Computed values

c-elemental silicon, Au_{Si}–Li_{i} center, net spin 3 μB at charge +1 and 2 μB at charge 0 / DD-r²SCAN + one-dimensional multiphonon theory with HSE06 coupling (remark: the spin is unsure; such values missed their lab check badly, and real capture can be far faster) / direct multiphonon hole capture cross-section at room temperature, charge state 0 3.4e-15 cm²
alpha-gallium mononitride, Sc_{Ga}–N_{i} center, net spin 1 μB at charge 0 and 0 μB at charge -1 / HISS + one-dimensional multiphonon theory with HSE06 coupling (remark: other routes probably dominate; depends on where the coupling is taken; such values missed their lab check badly, and real capture can be far faster) / direct multiphonon hole capture cross-section at room temperature, charge state -1 4.6e-23 cm²
α-Al2O3 (R-3c), Ni on Al's site, net spin 0 μB at charge +1 and 1 μB at charge 0 / r²SCAN + one-dimensional multiphonon theory with HSE06 coupling (remark: other routes probably dominate; such values missed their lab check badly, and real capture can be far faster) / direct multiphonon hole capture cross-section at room temperature, charge state 0 9.5e-18 cm²